Computed values

formula & case & functional & remark & result \\
\hline
amorphous SiO2 with 4.1 OH per nm² & reaction CCTBA → Co2(CO)5(C6H10)* + CO (CCTBA = dicobalt hexacarbonyl tert-butylacetylene), 1.45 nm² cell, gas at 10 Pa & transition-state theory on optB88-vdW//r2SCAN+rVV10 & r2SCAN+rVV10 missed its lab check on sticking probabilities; an approximate top, which may be no true saddle; an unconfirmed saddle; one patch of a glass that a learned potential made; the saddle may be that of another motion; the slab has a lower form; with estimated vibrations & common logarithm of the net per-site reaction rate in s⁻¹ at 150 °C, competition from other reactions ignored -4.5; common logarithm of the net per-site reaction rate in s⁻¹ at 250 °C, competition from other reactions ignored -3.7; common logarithm of the net per-site reaction rate in s⁻¹ at 350 °C, competition from other reactions ignored -3.1; common logarithm of the net per-site reaction rate in s⁻¹ at 450 °C, competition from other reactions ignored -2.7 \\
bare tetragonal W2N(001), of the β-Mo2N type & reaction MoCl5 → MoCl3* + Cl* + Cl* (in which further bonds part too), 1.46 nm² cell, gas at 10 Pa & transition-state theory on rev-vdW-DF2//r2SCAN+rVV10 & this method missed its lab check on sticking probabilities; its electronic state is in doubt; other bonds change too; the product can fall back, so it assumes a further step that takes 1 s; the slab has a lower form & common logarithm of the net per-site reaction rate in s⁻¹ at 150 °C, competition from other reactions ignored 4.0; common logarithm of the net per-site reaction rate in s⁻¹ at 250 °C, competition from other reactions ignored 3.6; common logarithm of the net per-site reaction rate in s⁻¹ at 350 °C, competition from other reactions ignored 3.2; common logarithm of the net per-site reaction rate in s⁻¹ at 450 °C, competition from other reactions ignored 2.9 \\
bare W(110) & reaction [C8H17S]* + MoCl5 → Cl* + [C8H17S]MoCl4 at a full inhibitor layer of 1-octanethiol (bound by OctSH → C8H17S* + ½ H2; 6.1 per nm²), 1.48 nm² cell, gas at 10 Pa & transition-state theory on optB88-vdW//r2SCAN+rVV10 & not checked against measurements; a higher saddle may lie on the way; from a constrained structure, not a true saddle; other bonds change too; the adsorbed precursor is ionized, so this holds only at about one per cell; the separated products may be too high; the top may be a constrained point on the way into the layer; with estimated vibrations & common logarithm of the net per-site reaction rate in s⁻¹ at 250 °C, competition from other reactions ignored -26.0; common logarithm of the net per-site reaction rate in s⁻¹ at 400 °C, competition from other reactions ignored -20.6; common logarithm of the net per-site reaction rate in s⁻¹ at 550 °C, competition from other reactions ignored -17.1 \\
bare TiN(100) slab & reaction [C4H9S]* + AlH3(NMe3) → H* + [C4H9S]AlH2(NMe3) (AlH3(NMe3) = trihydrido(trimethylamine)aluminium) at a full inhibitor layer of butanethiol (bound by BuSH → C4H9S* + ½ H2; 5.6 per nm²), lateral cell area 1.78 nm², under 10 Pa of gas & transition-state theory on r2SCAN+rVV10 & not checked against measurements; a higher saddle may lie on the way; from a constrained structure, not a true saddle; other bonds change too; the reference layer relaxed to a lower form; the top is only an upper limit; the top may be a constrained point on the way into the layer; with estimated vibrations & common logarithm of the net per-site reaction rate in s⁻¹ at 150 °C, competition from other reactions ignored -17.4; common logarithm of the net per-site reaction rate in s⁻¹ at 250 °C, competition from other reactions ignored -14.0; common logarithm of the net per-site reaction rate in s⁻¹ at 350 °C, competition from other reactions ignored -11.7 \\
(2×1) oxygen-covered Mo(110) surface (½ ML in threefold sites) & reaction Ru(tmm)(CO)3 → RuC6H6O2* + CO* (Ru(tmm)(CO)3 = tricarbonyl(trimethylenemethane)ruthenium) at a full inhibitor layer of (dimethylamino)trimethylsilane (bound by SiMe3(NMe2) → SiC3H9* + C2H6N*; 1.1 per nm²), less one molecule per cell,, lateral cell area 1.82 nm², under 10 Pa of gas & transition-state theory on optB88-vdW//r2SCAN+rVV10 & not checked against measurements; from a constrained structure, not a true saddle; the product can fall back, so it assumes a further step that takes 1 s; with estimated vibrations & common logarithm of the net per-site reaction rate in s⁻¹ at 150 °C, competition from other reactions ignored -8.8; common logarithm of the net per-site reaction rate in s⁻¹ at 250 °C, competition from other reactions ignored -10.0; common logarithm of the net per-site reaction rate in s⁻¹ at 350 °C, competition from other reactions ignored -10.9 \\
amorphous Si3N4 with 4.3 NH2 and 4.3 NH per nm² & reaction [C8H17O3P]H* + Hf(NMe2)4 → [C8H17O3P]Hf(NMe2)3* + HNMe2 (Hf(NMe2)4 = tetrakis(dimethylamido)hafnium) at a full inhibitor layer of octylphosphonic acid (bound by OctPO3H2 + NH2* → PC8H18O3* + NH3; 4.3 per nm²), less one molecule per cell,, 1.16 nm² cell, gas at 10 Pa & transition-state theory on ωB97M-V//r2SCAN+rVV10 & not checked against measurements; from a constrained structure, not a true saddle; its edge-sharing tetrahedra may be unusually reactive; one patch of a glass that a learned potential made; the reference layer relaxed to a lower form; the slab has a lower form; with estimated vibrations & common logarithm of the net per-site reaction rate in s⁻¹ at 150 °C, competition from other reactions ignored -10.2; common logarithm of the net per-site reaction rate in s⁻¹ at 250 °C, competition from other reactions ignored -9.6; common logarithm of the net per-site reaction rate in s⁻¹ at 350 °C, competition from other reactions ignored -9.1 \\
distorted cubic TaN(100), bare & reaction Ru(EtCp)2 → C14H17Ru* + H* (by C-H scission, on the surface's metal atoms; Ru(EtCp)2 = bis(ethylcyclopentadienyl)ruthenium), lateral cell area 1.54 nm², under 10 Pa of gas & transition-state theory on r2SCAN+rVV10 & this method missed its lab check on sticking probabilities; a higher saddle may lie on the way; a structure isn't fully relaxed; the ideal slab's distortion is peculiar to this cell; with estimated vibrations & common logarithm of the net per-site reaction rate in s⁻¹ at 150 °C, competition from other reactions ignored 0.6; common logarithm of the net per-site reaction rate in s⁻¹ at 250 °C, competition from other reactions ignored 0.3; common logarithm of the net per-site reaction rate in s⁻¹ at 350 °C, competition from other reactions ignored -0.1; common logarithm of the net per-site reaction rate in s⁻¹ at 450 °C, competition from other reactions ignored -0.4 \\
amorphous HfO2 with 6.7×10¹⁴ OH/cm² & reaction HfCl4 → HfCl3* + Cl* at a full inhibitor layer of 1-hexyne (bound by BuCCH + OH* → C6H9* + H2O; 5.0 per nm²), less one molecule per cell,, lateral cell area 1.19 nm², under 10 Pa of gas & transition-state theory on HSE06-D3(BJ)//r2SCAN+rVV10 & not checked against measurements; from a constrained structure, not a true saddle; one patch of a glass that a learned potential made; the product can fall back, so it assumes a further step that takes 1 s; the top may be a constrained point on the way into the layer; with estimated vibrations & common logarithm of the net per-site reaction rate in s⁻¹ at 150 °C, competition from other reactions ignored 2.3; common logarithm of the net per-site reaction rate in s⁻¹ at 250 °C, competition from other reactions ignored 1.4; common logarithm of the net per-site reaction rate in s⁻¹ at 350 °C, competition from other reactions ignored -0.8 \\
bare TiC(100) & reaction [C4H9S]* + Ru(EtCp)2 → EtCp* + [C4H9S]Ru(EtCp) (Ru(EtCp)2 = bis(ethylcyclopentadienyl)ruthenium) at a full inhibitor layer of butanethiol (bound by BuSH → C4H9S* + H*; 2.5 per nm²), less one molecule per cell,, 1.21 nm² cell, gas at 10 Pa & transition-state theory on rev-vdW-DF2//r2SCAN+rVV10 & not checked against measurements; no saddle was found; the products lie above the transition state; with estimated vibrations & common logarithm of the net per-site reaction rate in s⁻¹ at 150 °C, competition from other reactions ignored -20.4; common logarithm of the net per-site reaction rate in s⁻¹ at 250 °C, competition from other reactions ignored -15.7; common logarithm of the net per-site reaction rate in s⁻¹ at 350 °C, competition from other reactions ignored -12.5 \\
clean Ru(0001) & reaction Hf(MeCp)2Me2 → C14H19Hf* + H* (by C-H scission; Hf(MeCp)2Me2 = dimethylbis(methylcyclopentadienyl)hafnium) at a full inhibitor layer of aniline (bound by aniline → C6H6N* + ½ H2; 1.9 per nm²), less one molecule per cell,, lateral cell area 1.57 nm², under 10 Pa of gas & transition-state theory on rev-vdW-DF2//r2SCAN+rVV10 & not checked against measurements; assumes that the H is carried off; with estimated vibrations & common logarithm of the net per-site reaction rate in s⁻¹ at 150 °C, competition from other reactions ignored 4.1; common logarithm of the net per-site reaction rate in s⁻¹ at 250 °C, competition from other reactions ignored 4.1; common logarithm of the net per-site reaction rate in s⁻¹ at 350 °C, competition from other reactions ignored 4.0 \\
Cu2O(100) with 5.6 bridging OH/nm² (model of native copper oxide) & reaction HfCl4 → HfCl3* + Cl* at a full inhibitor layer of bis(dimethylamino)dimethylsilane (bound by SiMe2(NMe2)2 + H* → SiC4H12N* + C2H7N; 1.4 per nm²), less one molecule per cell,, lateral cell area 1.43 nm², under 10 Pa of gas & transition-state theory on r2SCAN+rVV10 & not checked against measurements; from a constrained structure, not a true saddle; in the adsorbed product the ligand only bridges to the surface; no saddle was found; the product can fall back, so it assumes a further step that takes 1 s; with estimated vibrations & common logarithm of the net per-site reaction rate in s⁻¹ at 150 °C, competition from other reactions ignored 0.1; common logarithm of the net per-site reaction rate in s⁻¹ at 250 °C, competition from other reactions ignored 0.2; common logarithm of the net per-site reaction rate in s⁻¹ at 350 °C, competition from other reactions ignored 0.3 \\
bare NiAl(110) & reaction Hf(NMe2)4 → C8H23HfN4* + H* (by C-H scission; Hf(NMe2)4 = tetrakis(dimethylamido)hafnium) at a full inhibitor layer of butanethiol (bound by BuSH → C4H9S* + ½ H2; 6.5 per nm²), less one molecule per cell,, 0.92 nm² cell, gas at 10 Pa & transition-state theory on optB88-vdW//r2SCAN+rVV10 & not checked against measurements; a lower path may exist; a surface atom is drawn up, over an unknown barrier; from a constrained structure, not a true saddle; the final products' energy is unknown; the reference layer relaxed to a lower form; with estimated vibrations & common logarithm of the net per-site reaction rate in s⁻¹ at 150 °C, competition from other reactions ignored -46.4; common logarithm of the net per-site reaction rate in s⁻¹ at 250 °C, competition from other reactions ignored -38.9; common logarithm of the net per-site reaction rate in s⁻¹ at 350 °C, competition from other reactions ignored -33.7 \\
bare Cu(111) & reaction HfCl4 → HfCl3* + Cl* at a full inhibitor layer of butylamine (bound by BuNH2 → C4H10N* + ½ H2; 6.1 per nm²), 1.48 nm² cell, gas at 10 Pa & transition-state theory on optB88-vdW//r2SCAN+rVV10 & not checked against measurements; a product has no bond to the surface, and might desorb; an inhibitor lifts off the surface, over an unknown barrier; from a constrained structure, not a true saddle; includes a rearrangement of the surface; the inhibitors move aside, over an unknown barrier; the top may be a constrained point on the way into the layer; with estimated vibrations & common logarithm of the net per-site reaction rate in s⁻¹ at 150 °C, competition from other reactions ignored -8.4; common logarithm of the net per-site reaction rate in s⁻¹ at 250 °C, competition from other reactions ignored -6.9; common logarithm of the net per-site reaction rate in s⁻¹ at 350 °C, competition from other reactions ignored -5.9 \\
clean Ir(111) & reaction Hf(NMe2)4 → C8H23HfN4* + H* (by C-H scission; Hf(NMe2)4 = tetrakis(dimethylamido)hafnium) at a full inhibitor layer of aniline (bound by aniline → aniline*; 1.3 per nm²), lateral cell area 1.59 nm², under 10 Pa of gas & transition-state theory on r2SCAN+rVV10 & not checked against measurements; an unconfirmed saddle; assumes that the H is carried off; with estimated vibrations & common logarithm of the net per-site reaction rate in s⁻¹ at 150 °C, competition from other reactions ignored 1.9; common logarithm of the net per-site reaction rate in s⁻¹ at 250 °C, competition from other reactions ignored 0.3; common logarithm of the net per-site reaction rate in s⁻¹ at 350 °C, competition from other reactions ignored -0.9 \\
bare Co(0001) & reaction Mo(NtBu)2(NMe2)2 → C12H29MoN4* + H* (by C-H scission; Mo(NtBu)2(NMe2)2 = bis(tert-butylimido)bis(dimethylamido)molybdenum), 1.47 nm² cell, gas at 10 Pa & transition-state theory on rev-vdW-DF2//r2SCAN+rVV10 & this method missed its lab check on sticking probabilities; assumes that the H is carried off; with estimated vibrations & common logarithm of the net per-site reaction rate in s⁻¹ at 150 °C, competition from other reactions ignored 4.2; common logarithm of the net per-site reaction rate in s⁻¹ at 250 °C, competition from other reactions ignored 4.1; common logarithm of the net per-site reaction rate in s⁻¹ at 350 °C, competition from other reactions ignored 4.1; common logarithm of the net per-site reaction rate in s⁻¹ at 450 °C, competition from other reactions ignored 4.0 \\
hydroxylated monoclinic ZrO2(-111), with 4.5 bridging OH per nm², carrying the product of O-H* + MoO2(acac)2 → O-MoO2(acac)* + Hacac & reaction MoO2(acac)* + H2 → (MoO2(acac)·H2)* (with its H-H bond parted), lateral cell area 1.33 nm², under 10 Pa of gas & transition-state theory on HSE06-D3(BJ)//r2SCAN+rVV10 & not checked against measurements; a lower path may exist; its electronic state is in doubt; the product can fall back, so it assumes a further step that takes 1 s; with estimated vibrations & common logarithm of the net per-site reaction rate in s⁻¹ at 150 °C, competition from other reactions ignored -14.0; common logarithm of the net per-site reaction rate in s⁻¹ at 250 °C, competition from other reactions ignored -10.8; common logarithm of the net per-site reaction rate in s⁻¹ at 350 °C, competition from other reactions ignored -8.7; common logarithm of the net per-site reaction rate in s⁻¹ at 450 °C, competition from other reactions ignored -8.5 \\
amorphous MoO3 with 4.1 OH per nm² (a model of molybdenum's native oxide) & reaction C4H10O3P* + H2 → BuPO3H2 + H* at a full inhibitor layer of butylphosphonic acid (bound by BuPO3H2 + OH* → PC4H10O3* + H2O; 3.4 per nm²), 1.46 nm² cell, gas at 10 Pa & transition-state theory on rev-vdW-DF2//r2SCAN+rVV10 & r2SCAN+rVV10 missed its lab check on layers' densities and losses; an upper limit; from a constrained structure, not a true saddle; one patch of a glass that a learned potential made; the reference surface relaxed to a lower form; with estimated vibrations & common logarithm of the net per-site reaction rate in s⁻¹ at 150 °C, competition from other reactions ignored -12.4; common logarithm of the net per-site reaction rate in s⁻¹ at 250 °C, competition from other reactions ignored -9.2; common logarithm of the net per-site reaction rate in s⁻¹ at 350 °C, competition from other reactions ignored -7.1; common logarithm of the net per-site reaction rate in s⁻¹ at 450 °C, competition from other reactions ignored -5.5 \\
amorphous TiO2 with 4.1×10¹⁴ OH/cm² & reaction O-H* + HfCl4 → O-HfCl3* + HCl at a full inhibitor layer of trimethoxy(propyl)silane (bound by Si(nPr)(OMe)3 + H* → SiC5H13O2* + CH4O; 2.0 per nm²), lateral cell area 1.46 nm², under 10 Pa of gas & transition-state theory on HSE06-D3(BJ)//r2SCAN+rVV10 & not checked against measurements; from a constrained structure, not a true saddle; one patch of a glass that a learned potential made; the rate leaves out the wait in a deeper state, so may be far too fast; the top may be a constrained point on the way into the layer; with estimated vibrations & common logarithm of the net per-site reaction rate in s⁻¹ at 350 °C, competition from other reactions ignored 3.9 \\
amorphous InGaZnO4 with 6.9 OH per nm² & reaction Hf(MeCp)2Me(OMe) → Hf(MeCp)2(OMe)* + Me* (with one of the surface's OH pulled off it and onto the Hf in the product's settled form, so that the unit has no bond to the surface; Hf(MeCp)2Me(OMe) = methoxo(methyl)bis(methylcyclopentadienyl)hafnium), 1.16 nm² cell, gas at 10 Pa & transition-state theory on rev-vdW-DF2//r2SCAN+rVV10 & this method missed its lab check on sticking probabilities; a product has no bond to the surface, and might desorb; one patch of a glass that a learned potential made; the product can fall back, so it assumes a further step that takes 1 s; the slab has a lower form; with estimated vibrations & common logarithm of the net per-site reaction rate in s⁻¹ at 150 °C, competition from other reactions ignored 1.7; common logarithm of the net per-site reaction rate in s⁻¹ at 250 °C, competition from other reactions ignored 0.2; common logarithm of the net per-site reaction rate in s⁻¹ at 350 °C, competition from other reactions ignored -0.9; common logarithm of the net per-site reaction rate in s⁻¹ at 450 °C, competition from other reactions ignored -3.1 \\
bare amorphous Al2O3 & reaction Ru(tmm)(CO)3 → Ru(tmm)(CO)2* + CO (Ru(tmm)(CO)3 = tricarbonyl(trimethylenemethane)ruthenium), 1.11 nm² cell, gas at 10 Pa & transition-state theory on HSE06-D3(BJ)//r2SCAN+rVV10 & r2SCAN+rVV10 missed its lab check on sticking probabilities; one patch of a glass that a learned potential made; the adsorbed molecule has a nearly broken bond & common logarithm of the net per-site reaction rate in s⁻¹ at 150 °C, competition from other reactions ignored -0.9; common logarithm of the net per-site reaction rate in s⁻¹ at 250 °C, competition from other reactions ignored 1.0; common logarithm of the net per-site reaction rate in s⁻¹ at 350 °C, competition from other reactions ignored 1.0; common logarithm of the net per-site reaction rate in s⁻¹ at 450 °C, competition from other reactions ignored 1.0 \\
hydroxylated hexagonal La2O3(0001) (10.0 OH/nm²) & reaction O-H* + Ru(tmm)(CO)3 → O-Ru(CO)3(tmm·H)* (Ru(tmm)(CO)3 = tricarbonyl(trimethylenemethane)ruthenium), lateral cell area 1.20 nm², under 10 Pa of gas & transition-state theory on rev-vdW-DF2//r2SCAN+rVV10 & this method missed its lab check on sticking probabilities; includes a rearrangement of the surface; the product can fall back, so it assumes a further step that takes 1 s; the saddle may be that of another motion; the slab has a lower form; the surface has many forms, and lower ones may exist; with estimated vibrations & common logarithm of the net per-site reaction rate in s⁻¹ at 150 °C, competition from other reactions ignored -14.1; common logarithm of the net per-site reaction rate in s⁻¹ at 250 °C, competition from other reactions ignored -14.3; common logarithm of the net per-site reaction rate in s⁻¹ at 350 °C, competition from other reactions ignored -14.4; common logarithm of the net per-site reaction rate in s⁻¹ at 450 °C, competition from other reactions ignored -14.5 \\
hydroxylated wurtzite ZnO(0001), with 5.6 bridging OH per nm² & reaction MoO2Cl2 → MoO2Cl* + Cl* at a full inhibitor layer of (dimethylamino)trimethylsilane (bound by SiMe3(NMe2) + H* → SiC3H9* + C2H7N; 2.8 per nm²), 1.44 nm² cell, gas at 10 Pa & transition-state theory on rev-vdW-DF2//r2SCAN+rVV10 & not checked against measurements; a product has no bond to the surface, and might desorb; a surface atom is drawn up, over an unknown barrier; from a constrained structure, not a true saddle; the polar slab has an unscreened field; the product can fall back, so it assumes a further step that takes 1 s; the top may be a constrained point on the way into the layer; with estimated vibrations & common logarithm of the net per-site reaction rate in s⁻¹ at 250 °C, competition from other reactions ignored -9.8; common logarithm of the net per-site reaction rate in s⁻¹ at 400 °C, competition from other reactions ignored -10.7; common logarithm of the net per-site reaction rate in s⁻¹ at 550 °C, competition from other reactions ignored -11.2 \\
rutile SnO2(110) bearing 4.7 on-top (terminal) OH and 4.7 bridging OH per square nanometre & reaction Ru(dmbd)(CO)3 → Ru(dmbd)(CO)2* + CO (Ru(dmbd)(CO)3 = tricarbonyl(2,3-dimethylbutadiene)ruthenium), lateral cell area 1.29 nm², under 10 Pa of gas & transition-state theory on rev-vdW-DF2//r2SCAN+rVV10 & this method missed its lab check on sticking probabilities; sensitive to the slab's thickness & common logarithm of the net per-site reaction rate in s⁻¹ at 150 °C, competition from other reactions ignored -10.8; common logarithm of the net per-site reaction rate in s⁻¹ at 250 °C, competition from other reactions ignored -8.7; common logarithm of the net per-site reaction rate in s⁻¹ at 350 °C, competition from other reactions ignored -7.4; common logarithm of the net per-site reaction rate in s⁻¹ at 450 °C, competition from other reactions ignored -6.4 \\